Computed values

Formula  Symmetry  Case  Method  Result  measured
gahnite (zinc aluminate)  -  -  r2SCANh  formation energy -2.93 eV/atom  formation enthalpy = -493.6 kcal/mol (gahnite, 298 K)
CoMn(110) surface  Pm-3m  slab: large  learned potential, on a structure that it relaxed and DFT didn't  adsorption energy of S by a learned potential, on a structure that it relaxed and DFT didn't -2.55 eV  -
Mn₅Mg₄Te₃O₁₈(10-1) surface  C2/c  -  r2SCAN+U  surface energy 0.97 J/m2  -
ZnKAs  P6₃/mmc  -  r2SCAN meta-GGA  formation energy -0.61 eV/atom  -
SnRuSc(001) surface  I4/mmm  -  RPBE  adsorption energy of whole H2O in RPBE -0.53 eV  -
Sr5Mo2N7  P-1  -  DD-RSH-CAM with spin-orbit coupling  calculated excess of the least direct gap over the band gap by DD-RSH-CAM 0.04 eV  -
MnCoSb₂O₆  C2/c  -  r2SCAN+U  bulk modulus 83 GPa  -
PtCo₄  I4/m  -  r2SCAN+rVV10  net magnetic moment 1.61 μB/atom  -
B2 FeRh  Pm-3m  -  r2SCAN meta-GGA  largest atomic moment 3.43 μB; magnetisation 1.92 T; size of the spin polarisation at Fermi level 82 %; lead of parallel spins over the best other order 56 meV per magnetic atom  ordered moment = 3.1 μB (ordered, for Fe, ferromagnetic phase, approximate), saturation moment per atom = 1.85 μB (CsCl-type, polycrystal, 52.0 at.% Rh; high-temperature ferromagnetic phase, extrapolated to 0 K, magnetization)
Ra2Sc2O5  Pbam  -  r2SCAN meta-GGA  calculated band gap 2.98 eV  -
CuZr₂Si₂(31-1) surface  C2/m  -  r2SCAN+rVV10  work function 4.21 eV  -
W₇FeY₁₆O₄₈  P1  -  HSE06 hybrid DFT  calculated band gap 2.51 eV  -
Nb₃GeC(130) surface  Cmcm  -  r2SCAN meta-GGA  adsorption energy of whole NH3 in r2SCAN -1.06 eV  -
tristrontium aluminate  R-3m  -  r2SCAN+rVV10  mean electron effective mass 0.43 m_e  -
CaAgGa  P-6m2  -  r2SCAN meta-GGA  net magnetic moment 0.00 μB/atom  -
pyrargyrite (silver thioantimonite)  R3c  neutral vacancy on the S sublattice  r2SCAN meta-GGA  change of the net moment by a vacancy 0.00 μB  -